| formula | symmetry | case | method | remark | conduction-band effective mass [m₀] |
|---|---|---|---|---|---|
| B1 calcium selenide | - | - | r2SCAN | - | 0.40 |
| orthorhombic CsCNS | No. 62 | biaxially strained by -0.5% in the (001) plane | PBEsol | - | 0.90 |
| rhombohedral Zn3Mg2S4Se | No. 160 | - | mBJ | - | 0.28 |
| monoclinic AlGaO3 | No. 8 | uniaxially strained by -1% along [010] | PBE | - | 0.31 |
| orthorhombic lanthanum aluminum oxide (LaAlO3) | No. 74 | biaxially strained by +2.4% in the (001) plane | r2SCAN+D4 | - | 0.64 |
| rhombohedral Al3ScO6 | No. 146 | - | LDA | - | 2.39 |
| monoclinic titanium tetrabromide (TiBr4) | No. 15 | biaxially strained by -2.4% in the (001) plane | PBE+D3(BJ) | - | 3.89 |
| monoclinic GaInSc2S6 | No. 8 | biaxially strained by -1% in the (001) plane | PBEsol | doubtful | 0.55 |
| orthorhombic GeTiO4 | No. 65 | - | PW91 | - | 0.56 |
| trigonal Mg3H4O5 | No. 164 | uniaxially strained by +2% along [1-100] | rev-vdW-DF2 | - | 0.43 |
| monoclinic GeSiO4 | No. 5 | - | PBE+D3(BJ) | - | 0.65 |
| tetragonal TiCa2SiO6 | No. 123 | - | LAK | doubtful | 0.63 |
| Ba2LaSbO6 | R-3 | -1% biaxial strain in the (0001) plane | r2SCAN | doubtful | 0.67 |
| HfZrO4 | Pc | - | PBE | - | 1.40 |
| InAl3N4 | Cm | +3% uniaxial strain along [010], other dimensions held | r2SCAN | - | 0.25 |
| moschelite (mercury(I) iodide) | - | at 3 GPa | r2SCAN+D3(BJ) | doubtful | 0.17 |
| rhombohedral GeSi7C8 | No. 160 | - | GFN1-xTB (tight binding) | - | 0.59 |
| monoclinic Mo2S3Se | No. 12 | biaxially strained by +1.6% in the (100) plane | PBE+D3(BJ) | doubtful | 0.66 |
| tetragonal TiHfSr2O6 | No. 123 | uniaxially strained by +3% along [100] | mBJ | - | 0.96 |
| hexagonal MgAgBO3 | No. 194 | - | LDA | - | 0.33 |
| tetragonal Zr2HfPb3O9 | No. 123 | - | mBJ | doubtful | 0.35 |
| orthorhombic Mg4PbSe5 | No. 44 | at the lattice parameters of PbCd4Se5 | vdW-DF2 | doubtful | 0.82 |
| baddeleyite-type hafnium dioxide | - | uniaxially strained by -3% along [010] | vdW-DF-cx | - | 2.55 |
| monoclinic Li5SbO5 | No. 12 | uniaxially strained by -1.5% along [001] | GLLB-SC | - | 0.63 |